With PBE, we obtain for wurtzite cadmium selenide a calculated direct band gap of 0.651 eV. In experiments on CdSe (P63mc), the band gap is 1.7 eV (hexagonal). With HSE06, we obtain for the (11-20) surface of wurtzite MgTe (P63mc) (13.8 Å film) a calculated direct band gap of 3.410 eV. Measurements on bulk MgTe (β, wurtzite, P63mc) find a band gap of 3.49 eV (direct).